underdense amorphous InGaZnO4 of density 4.75 g/cm³, In atom (with a share of the trapped electrons; neighbours O at 2.12, 2.18 and 2.18 Å; nearest metal Zn at 2.49 Å; 4.74 Å from the defect) at interstitial H (charge -1; as a hydroxyl; nearest metals Zn at 2.4 Å, In at 2.7 Å, In at 2.8 Å, Zn at 2.9 Å and In at 2.9 Å) by r2SCAN meta-GGA (remark: not checked against measurements; a learned potential made the glass; metals trap two of the electrons, and in HSE06 such forms are almost never as stable as charge +1; includes a lasting rearrangement of the glass; without the cell's charged background, about 0.2 eV higher per unit of positive charge; with the core hole its sign may differ) => initial-state In 1s core-level shift (CLS) from the mean In binding energy in the defect-free film 0.06 eV, initial-state chemical shift of the In 1s XPS binding energy from the same atom's defect-free value -0.40 eV
OH-terminated α-cristobalite SiO2(101), 4.9 single SiOH/nm², reaction O-H* + CoCp2 → O-Co(C5H5)* + CpH (first ligand exchange), surface cell area 1.63 nm² by r2SCAN+rVV10 => q_Bader of the reacting O atom at the TS -1.45 e, q_Bader of the reacting H atom at the TS 0.47 e, q_Bader of the reacting Co atom at the TS 0.91 e